Calculations on the reaction O-H* + Hf(NO3)4 → O-Hf(NO3)3* + HNO3 at a full inhibitor layer of (dimethylamino)trimethylsilane (bound by SiMe3(NMe2) + H* → SiC3H9* + C2H7N; 2.5 per nm²), less one molecule per cell, on a-HfO2 (6.7 OH/nm²) (1.19 nm² slab cell, gas phase at 10 Pa) with transition-state theory on rev-vdW-DF2//r²SCAN+rVV10 (remark: not checked against measurements; from a constrained structure, not a true saddle; one patch of a glass that a learned potential made; the true top may be higher; with estimated vibrations) yield an Arrhenius E_a of the reaction from the adsorbed state at 250 °C of 1.32 eV, a log k (base 10, k in s⁻¹) for the surface reaction from the adsorbed state at 250 °C of 1.2 and a log10 of the fraction of impinging molecules that react at 250 °C of -5.1.